At the r²SCAN + SOC level, electrons in RhSnTe [P21/c] (remark: The undoped crystal's own electrons and holes change the coefficient by 10 μV/K or more up to 10¹⁸ per cm³ at 300 K, up to 10¹⁹ at 600 K and up to 10²⁰ at 900 K, and the second set's often at heavier doping and lower temperature too. Those values, of which some even have their sign reversed, hang on the gap, and on giving electrons and holes the same relaxation time. r2SCAN usually makes a gap too narrow. HSE06 gives these bands a gap of 0.49 eV) shows a thermopower S with 1e+18 carriers/cm³ at 600 K of -9 uV/K, a thermopower S with 1e+19 carriers/cm³ at 600 K of -254 uV/K, a thermopower S with 1e+20 carriers/cm³ at 600 K of -231 uV/K and a thermopower S with 1e+21 carriers/cm³ at 600 K of -108 uV/K.
According to HSE06 + SOC, holes in the valence band of BeZnSn₂As₄ (beryllium zinc tin arsenide) [I4̄2m] has a thermopower S with 1e+18 carriers/cm³ at 600 K of 494 uV/K, a thermopower S with 1e+19 carriers/cm³ at 600 K of 310 uV/K, a thermopower S with 1e+20 carriers/cm³ at 600 K of 168 uV/K and a thermopower S with 1e+21 carriers/cm³ at 600 K of 72 uV/K.
At the HSE06 + SOC level, conduction electrons in Tl₄O₃ (thallium oxide) [P2₁/m] shows a thermopower S with 1e+18 carriers/cm³ at 600 K of -479 uV/K, a thermopower S with 1e+19 carriers/cm³ at 600 K of -285 uV/K and a thermopower S with 1e+20 carriers/cm³ at 600 K of -126 uV/K.
According to r²SCAN + SOC, electrons in Ba4ZrTi3O12 [R-3m] has a thermopower S with 1e+18 carriers/cm³ at 600 K of -573 uV/K, a thermopower S with 1e+19 carriers/cm³ at 600 K of -377 uV/K, a thermopower S with 1e+20 carriers/cm³ at 600 K of -197 uV/K and a thermopower S with 1e+21 carriers/cm³ at 600 K of -96 uV/K.